{"compound": "C49 ZrSi2", "method": "PBE0", "energy of formation [eV per atom]": -0.70, "measured": "formation enthalpy = -162 kJ/mol, or -0.559 eV/atom"}